Calculated properties

When Be2NiB (space group Fm-3m) is calculated with DFT-PBE, the ρ is 4.68 g/cm^3, the formation energy with respect to competing phases is 314 meV atom⁻¹, the cohesive energy per atom is 4.57 eV per atom and the density of states at the Fermi level is 0.25 per eV per atom. We ran DFT-PBE on WTa2LiB6 (space group P-1) and found that its ρ is 10.65 g/cm^3, its formation energy with respect to competing phases is 18 meV atom⁻¹, its cohesive energy per atom is 6.91 eV per atom and its density of states at the Fermi level is 0.25 per eV per atom. We ran DFT-r2SCAN on AlNiCo2 (space group P4/mmm) and found that its ρ is 7.48 g/cm^3, its formation energy with respect to competing phases is 93 meV atom⁻¹, its cohesive energy per atom is 4.67 eV per atom and its density of states at the Fermi level is 0.70 per eV per atom. We ran r2SCAN+U on MnTl3F5 (space group P63/mcm) and found that its ρ is 7.89 g/cm^3 and its formation energy with respect to competing phases is 112 meV atom⁻¹. We ran DFT-PBE on ReO2 (space group Pbcn) and found that its ρ is 11.39 g/cm^3, its formation energy with respect to competing phases is 24 meV atom⁻¹, its cohesive energy per atom is 6.16 eV per atom and its density of states at the Fermi level is 0.32 per eV per atom. Experimentally, it has a density of 11.4 g/cm³ (orthorhombic, 298 K). When Ga5CoNp (space group P4/mmm) is calculated with DFT-r2SCAN, the ρ is 8.91 g/cm^3, the formation energy with respect to competing phases is -27 meV atom⁻¹, the cohesive energy per atom is 3.72 eV per atom and the density of states at the Fermi level is 0.41 per eV per atom. We ran DFT-r2SCAN on Mo5As4 (space group I4/m) and found that its ρ is 8.49 g/cm^3, its formation energy with respect to competing phases is -74 meV atom⁻¹, its cohesive energy per atom is 4.72 eV per atom and its density of states at the Fermi level is 0.41 per eV per atom. When Na2CoSi4O10 (space group P-1) is calculated with r2SCAN+U, the ρ is 2.89 g/cm^3 and the formation energy with respect to competing phases is -2 meV atom⁻¹. We ran r2SCAN+rVV10 on InMo3Te3 (space group P63/m) and found that its ρ is 7.35 g/cm^3 and its cohesive energy per atom is 4.30 eV per atom. We ran DFT-PBE on CaB2O4 (space group Aea2) and found that its ρ is 2.61 g/cm^3, its formation energy with respect to competing phases is 18 meV atom⁻¹ and its cohesive energy per atom is 6.54 eV per atom. Experimentally, CaB2O4 (calciborite, Pccn) has a density of 2.88 g/cm³ (measured specific gravity). We ran DFT-r2SCAN on TaNiBa2O6 (space group Fm-3m) and found that its ρ is 7.84 g/cm^3, its formation energy with respect to competing phases is 74 meV atom⁻¹, its cohesive energy per atom is 6.08 eV per atom and its density of states at the Fermi level is 0.14 per eV per atom. When BaFe2Se3 (space group Amm2) is calculated with DFT-r2SCAN, the ρ is 5.30 g/cm^3, the formation energy with respect to competing phases is -23 meV atom⁻¹ and the cohesive energy per atom is 4.25 eV per atom. When FeCaNaN2 (space group P212121) is calculated with DFT-r2SCAN, the ρ is 3.57 g/cm^3, the formation energy with respect to competing phases is 119 meV atom⁻¹ and the cohesive energy per atom is 3.90 eV per atom. We ran DFT-r2SCAN on K2NaNbO2(O2)2 (space group P21) and found that its ρ is 3.10 g/cm^3, its formation energy with respect to competing phases is 110 meV atom⁻¹ and its cohesive energy per atom is 4.47 eV per atom. When Mn4H7 (space group P-43m) is calculated with DFT-r2SCAN, the ρ is 5.09 g/cm^3, the formation energy with respect to competing phases is -17 meV atom⁻¹, the cohesive energy per atom is 2.72 eV per atom and the density of states at the Fermi level is 0.18 per eV per atom. We ran r2SCAN+U on Ni2Fe3F10 (space group C2/m) and found that its ρ is 4.54 g/cm^3 and its formation energy with respect to competing phases is 44 meV atom⁻¹. We ran DFT-r2SCAN on Sm2MoSiO8 (space group I-4m2) and found that its ρ is 5.46 g/cm^3 and its formation energy with respect to competing phases is 37 meV atom⁻¹. We ran DFT-PBE on CaY2Ni3Sb3 (space group P3m1) and found that its ρ is 6.43 g/cm^3, its formation energy with respect to competing phases is 42 meV atom⁻¹, its cohesive energy per atom is 4.41 eV per atom and its density of states at the Fermi level is 0.40 per eV per atom. When CrMnNaCl6 (space group P-31c) is calculated with DFT-PBE, the ρ is 2.86 g/cm^3, the formation energy with respect to competing phases is 87 meV atom⁻¹ and the cohesive energy per atom is 3.19 eV per atom. We ran DFT-r2SCAN on Rh3IrAl4 (space group Im-3m) and found that its ρ is 9.53 g/cm^3, its formation energy with respect to competing phases is 0 meV atom⁻¹, its cohesive energy per atom is 5.86 eV per atom and its density of states at the Fermi level is 0.31 per eV per atom. When β-Li2Te2O5 is calculated with DFT-r2SCAN, the ρ is 4.47 g/cm^3, the formation energy with respect to competing phases is -4 meV atom⁻¹ and the cohesive energy per atom is 3.97 eV per atom. When Ti2Mn2SiC3 (space group P63/mmc) is calculated with DFT-r2SCAN, the ρ is 5.40 g/cm^3, the cohesive energy per atom is 5.95 eV per atom and the density of states at the Fermi level is 0.307 per eV per atom. When NpCaF6 (space group P-6m2) is calculated with r2SCAN+rVV10, the ρ is 6.69 g/cm^3 and the cohesive energy per atom is 5.59 eV per atom. When CdSO4 (space group Cmcm) is calculated with DFT-r2SCAN, the ρ is 4.39 g/cm^3, the formation energy with respect to competing phases is -92 meV atom⁻¹ and the cohesive energy per atom is 4.10 eV per atom. Experiment gives CdSO4 (Pmn21) a density of 4.691 g/cm³ (given as specific gravity).